[HSE] zinc-blende gallium arsenide, As monovacancy, charge +2, spin 1/2, about C3v symmetry, nucleus: As with 4 Ga at 2.45 to 2.46 Å, 6.03 Å from the atom with the most spin, mean of 6 alike (remark: this charge is never the stable one; the isotropic part lacks core polarization; in a test radical the isotropic part was over 25% off the all-electron value): isotropic part of the ⁷⁵As hyperfine interaction = 16.3 MHz, b(⁷⁵As) (anisotropic hf term, A∥ = a + 2b) = 1.18 MHz